r²SCAN+rVV10 run on C18H18CoN4O6 in P-1 finished: bulk modulus B0 = 22 GPa